Hf6C2N3 [P-31m, no. 162], Ge as a dilute alloying solute by r²SCAN → ΔH_sol(Ge on N site) 1.32 eV, N-site substitutional solution enthalpy of Ge at solute saturation 3.23 eV, volume change per Ge atom substituting for N 18.3 Å3